Calculated properties

Compound  Case  Method  Remark  Result
a-SiO$_2$ (4.1 OH/nm²)  reaction O-H* + MoO2Cl2 → O-MoO2Cl* + HCl at a full inhibitor layer of aniline (bound by aniline + OH* → C6H6N* + H2O; 3.4 per nm²), less one molecule per cell,, 1.45 nm² supercell, gas pressure 10 Pa  transition-state theory on rev-vdW-DF2//r²SCAN+rVV10  not checked against measurements; one patch of a glass that a learned potential made; the slab has a lower form; with estimated vibrations  lg(r$_{net}$ / s⁻¹) per site, competing pathways excluded, T = 250 °C -4.7; lg(r$_{net}$ / s⁻¹) per site, competing pathways excluded, T = 400 °C -3.7; lg(r$_{net}$ / s⁻¹) per site, competing pathways excluded, T = 550 °C -3.0
a-HfO$_2$ (6.7 OH/nm²)  reaction Hf(NEtMe)4 → HfC12H32N4(H)* (in which the surface's O-H bond parts, with what it took from the surface in brackets; Hf(NEtMe)4 = tetrakis(ethylmethylamido)hafnium) at a full inhibitor layer of bis(dimethylamino)dimethylsilane (bound by SiMe2(NMe2)2 + H* → SiC4H12N* + C2H7N; 1.7 per nm²), 1.19 nm² supercell, gas pressure 10 Pa  transition-state theory on rev-vdW-DF2//r²SCAN+rVV10  not checked against measurements; a product has no bond to the surface, and might desorb; one patch of a glass that a learned potential made; the product can fall back, so it assumes a further step that takes 1 s; with estimated vibrations  lg(r$_{net}$ / s⁻¹) per site, competing pathways excluded, T = 150 °C -15.0; lg(r$_{net}$ / s⁻¹) per site, competing pathways excluded, T = 250 °C -16.0; lg(r$_{net}$ / s⁻¹) per site, competing pathways excluded, T = 350 °C -16.7